Formula & Space group & Case & Theory & Remark & Result \\
\hline
dissociation of adsorbed CH3C(CH3)NH into CH3C(CH3)N* and H* on Al-terminated Al3Ta(110) & - & - & harmonic transition-state theory on RPBE//rev-vdW-DF2 & a structure isn't fully relaxed; the program warned about an electronic state; a lower minimum than the products' lies just after the saddle & log10 of the backward rate constant in site⁻¹ s⁻¹ at 300 °C and unit coverages 1.5 \\
amorphous InGaZnO4 cooled from the melt at 270 K/ps & - & O atom (bonded to 2 Ga and 1 Zn; 3.69 Å from the defect) at interstitial H (charge -1; as a hydroxyl; nearest metals Ga at 2.5 Å, In at 2.7 Å, Zn at 3.0 Å, In at 3.4 Å and In at 3.5 Å) & LAK on r2SCAN geometries & such values missed their lab check; a learned potential made the glass; it may ionize in a larger cell; metals trap two of the electrons, and in HSE06 such forms are almost never as stable as charge +1 & ¹⁷O C_Q 4.31 MHz \\
SiH4 adsorbed on hydroxylated MgO(111), with 13.1 bridging OH per nm² & - & adsorbed as the whole molecule, 1.09 per square nanometre & HSE06-D3//r2SCAN+rVV10 & not checked against measurements & adsorption energy, defined as E(adsorbate/surface) − E(surface) − E(free adsorbate) -0.29 eV \\
gas-phase reaction PdCl2(tmeda) → PdCl2 + tmeda & - & tmeda: tetramethylethylenediamine & a collision-limit estimate on PBE0-D3(BJ) & not checked against measurements; spin-orbit coupling is treated only roughly & upper-limit estimate of log10(k∞ / s⁻¹) at T = 200 °C -13.1; upper-limit estimate of log10(k∞ / s⁻¹) at T = 300 °C -7.4; upper-limit estimate of log10(k∞ / s⁻¹) at T = 400 °C -3.4 \\
the aqueous equilibrium [Co(C2H7NO)(H2O)4]²⁺ + C2H7NO ⇌ [Co(C2H7NO)2(H2O)2]²⁺ + 2 H2O & - & ligand, in any protonation state: ethanolamine & ωB97M-V/C-PCM//B3LYP-D4 with no outer waters & the same calculation in ωB97M-V/SMD missed its lab check & common logarithm of the equilibrium binding constant at 25 °C 7.2 \\
amorphous HfO2 with 6.7 OH per nm² & - & 1,2,4-triazole adsorbed, 1.19 nm² cell & transition-state theory on r2SCAN+rVV10 & not checked against measurements; one patch of a glass that a learned potential made & Arrhenius E_des for intact molecular desorption at 250 °C 1.39 eV; log10(A_des / s⁻¹) for molecular desorption at 250 °C 17.3; log10 of the molecular desorption rate constant in s⁻¹ at 150 °C 0.7; log10 of the molecular desorption rate constant in s⁻¹ at 250 °C 3.9; log10 of the molecular desorption rate constant in s⁻¹ at 350 °C 6.1; log10 of the molecular desorption rate constant in s⁻¹ at 450 °C 7.6 \\
F in place of one Si atom in the top plane of the Si-terminated hexagonal MoSi2(10-11) surface & - & fluorine relaxes away from the ideal site & BEEF-vdW on rescaled rev-vdW-DF2 geometries & the same calculation in rev-vdW-DF2 missed its lab check on pure metals; metastable, as the impurity lies lower away from the site & formation energy of substitutional F on the Si site relative to HF(g) − 1/2 H2(g) and Si(s) 0.37 eV; ΔE_seg (this site minus the equivalent site at 4.5 Å depth) -3.10 eV \\
amorphous SiO2 with 4.1 OH per nm² & - & reaction O-[C4H12NSi]* + Hf(MeCp)2Me(OMe) → O-Hf(MeCp)2(OMe)* + [C4H12NSi]Me (Hf(MeCp)2Me(OMe) = methoxo(methyl)bis(methylcyclopentadienyl)hafnium) at a full inhibitor layer of bis(dimethylamino)dimethylsilane (bound by SiMe2(NMe2)2 + H* → SiC4H12N* + C2H7N; 2.1 per nm²), less one molecule per cell,, 1.45 nm² cell, gas at 10 Pa & transition-state theory on r2SCAN+rVV10 & not checked against measurements; a higher saddle may lie on the way; from a constrained structure, not a true saddle; one patch of a glass that a learned potential made; the reference layer relaxed to a lower form; the slab has a lower form; with estimated vibrations & log10 of the forward prefactor in s⁻¹ at 250 °C, with the adsorbed state as the initial state 11.2; log k (base 10, k in s⁻¹) for the surface reaction from the adsorbed state at 250 °C -17.4 \\
polar orthorhombic (Pca21) HfO2 with Nd on 6.25% of the cation sites and compensating vacancies on 1.56% of the O sites & - & stress-free, one quasi-random Hf30Nd2O63 cell, uniform polarization reversal with the polar and spacer layers swapping roles & r2SCAN+rVV10 & this method missed its lab check; another path to the same state is lower; real films switch at far lower fields & forward-switching intrinsic Ec, from the steepest gradient of the energy–polarization path 15.7 MV/cm; Ec (intrinsic, max. path slope, backward) 12.5 MV/cm \\
model 3 of the polar SiO2/4H-SiC interfaces & - & mean line of the regular Si atoms inside the amorphous SiO2 in a stack & PBEsol ΔSCF on HSE06 geometries & one small model of the interface; the frozen core made Si's shifts 12% too large in test molecules; includes this model's interface dipole & Si 2p core-level shift with respect to the mean binding energy in the 4H-SiC interior 2.74 eV \\
aqueous conversion of [Co(H3SiO4)(OH)(H2O)4] (octahedral, quartet, ligand bound by 1 O, protonated at O ×3) to [Co(H3SiO4)(OH)(H2O)3] (trigonal bipyramidal, quartet, ligand bound by 1 O, protonated at O ×3) & - & balanced by liquid water; ligand, in any protonation state: silicate & r2SCAN-D4/SMD//B3LYP-D4 with no outer waters & not checked against measurements & standard Gibbs free energy change at 25 °C 6.0 kJ/mol \\
4H-SiC & P6_3mc & Mn replacing Si (MnSi), substitutional site 2a, coordination number 4 with C ligands, mean bond length at the site 1.88 Å & HSE06 & this method missed its lab check & q_max (stable charge states) 1 e; lowest stable charge state q -2 e \\